Calculated properties

a-GaZnO (Ga:Zn = 1:1), O atom (bonded to 1 Ga and 2 Zn; 3.99 Å from the defect) at an O vacancy (charge +2; the missing O was bonded to 2 Ga and 1 Zn; nearest metals Ga at 1.9 Å, Ga at 2.0 Å, Zn at 2.2 Å, Zn at 3.1 Å and Ga at 3.2 Å) | r²SCAN (remark: not checked against measurements; a learned potential made the glass; without the cell's charged background, about 0.2 eV higher per unit of positive charge; with the core hole its sign may differ) | initial-state chemical shift of the O 1s binding energy from its mean in the defect-free film 0.25 eV | O 1s binding energy shift in the initial-state approximation, relative to the same atom without the defect 0.32 eV
a-InZnO (In:Zn = 1:2), O atom (bonded to 1 In and 3 Zn; 2.93 Å from the defect) at an O vacancy (charge +2; the missing O was bonded to 1 In and 3 Zn; nearest metals In at 2.3 Å, Zn at 2.4 Å, Zn at 2.5 Å, Zn at 2.7 Å and Zn at 3.3 Å) | r²SCAN (remark: not checked against measurements; a learned potential made the glass; without the cell's charged background, about 0.2 eV higher per unit of positive charge; with the core hole its sign may differ) | initial-state chemical shift of the O 1s binding energy from its mean in the defect-free film 0.52 eV | O 1s binding energy shift in the initial-state approximation, relative to the same atom without the defect 0.16 eV
a-InZnO (In:Zn = 5:1), O atom (bonded to 3 In; to 3 In and 1 Zn without the defect; 3.63 Å from the defect) at an O vacancy holding one H (charge +1; as H on metal; the missing O was bonded to 4 In; nearest metals In at 2.0 Å, In at 2.2 Å, In at 2.8 Å, In at 3.0 Å and In at 3.6 Å) | r²SCAN (remark: not checked against measurements; a learned potential made the glass; without the cell's charged background, about 0.2 eV higher per unit of positive charge; with the core hole its sign may differ) | initial-state chemical shift of the O 1s binding energy from its mean in the defect-free film 0.35 eV | O 1s binding energy shift in the initial-state approximation, relative to the same atom without the defect -0.20 eV
a-In–Ga–Zn–O with cation ratio In:Ga:Zn = 4:1:1, O atom (bonded to 2 In and 2 Ga; 3.42 Å from the defect) at an O vacancy (charge +2; the missing O was bonded to 3 In and 1 Ga; nearest metals Ga at 2.1 Å, In at 2.5 Å, In at 2.5 Å, In at 2.6 Å and Zn at 2.8 Å) | r²SCAN (remark: not checked against measurements; a learned potential made the glass; without the cell's charged background, about 0.2 eV higher per unit of positive charge; with the core hole its sign may differ) | initial-state chemical shift of the O 1s binding energy from its mean in the defect-free film 0.56 eV | O 1s binding energy shift in the initial-state approximation, relative to the same atom without the defect 0.21 eV
amorphous InGaZnO₄ with a low mass density of 5.24 g cm⁻³, O atom (bonded to 2 Ga and 1 Zn; 2.78 Å from the defect) at an O vacancy (charge +2; the missing O was bonded to 2 Ga and 1 Zn; nearest metals Ga at 2.3 Å, Ga at 2.8 Å, Zn at 3.4 Å and In at 4.0 Å) | r²SCAN (remark: not checked against measurements; a learned potential made the glass; without the cell's charged background, about 0.2 eV higher per unit of positive charge; with the core hole its sign may differ) | initial-state chemical shift of the O 1s binding energy from its mean in the defect-free film 0.88 eV | O 1s binding energy shift in the initial-state approximation, relative to the same atom without the defect 0.77 eV
a-In–Ga–Zn–O with cation ratio In:Ga:Zn = 2:2:1, O atom (bonded to 3 In; 2.97 Å from the defect) at interstitial H (charge -1; as a hydroxyl; nearest metals Zn at 2.5 Å, In at 2.7 Å, In at 2.8 Å, Ga at 2.9 Å and Zn at 2.9 Å) | r²SCAN (remark: not checked against measurements; a learned potential made the glass; it may ionize in a larger cell; metals trap two of the electrons, and in HSE06 such forms are almost never as stable as charge +1; includes a lasting rearrangement of the glass; without the cell's charged background, about 0.2 eV higher per unit of positive charge; with the core hole its sign may differ) | initial-state chemical shift of the O 1s binding energy from its mean in the defect-free film 0.08 eV | O 1s binding energy shift in the initial-state approximation, relative to the same atom without the defect 0.23 eV
amorphous In-Ga oxide (In:Ga = 2:1), O atom (bonded to 2 In and 1 Ga; 3.06 Å from the defect) at an O vacancy (charge +2; the missing O was bonded to 2 In and 2 Ga; nearest metals Ga at 2.2 Å, In at 2.6 Å, In at 2.7 Å, Ga at 2.7 Å and Ga at 3.4 Å) | r²SCAN (remark: not checked against measurements; a learned potential made the glass; without the cell's charged background, about 0.2 eV higher per unit of positive charge; with the core hole its sign may differ) | initial-state chemical shift of the O 1s binding energy from its mean in the defect-free film -0.15 eV | O 1s binding energy shift in the initial-state approximation, relative to the same atom without the defect 0.24 eV
a-In–Ga–Zn–O with cation ratio In:Ga:Zn = 1:3:6, O atom (bonded to 2 Ga and 1 Zn; 2.98 Å from the defect) at an O vacancy (charge 0; the missing O was bonded to 1 In, 2 Ga and 1 Zn; nearest metals Ga at 1.6 Å, Ga at 1.7 Å, Zn at 1.8 Å, In at 2.8 Å and Ga at 3.2 Å) | r²SCAN (remark: not checked against measurements; a learned potential made the glass; with the core hole its sign may differ) | initial-state chemical shift of the O 1s binding energy from its mean in the defect-free film -0.09 eV | O 1s binding energy shift in the initial-state approximation, relative to the same atom without the defect -0.02 eV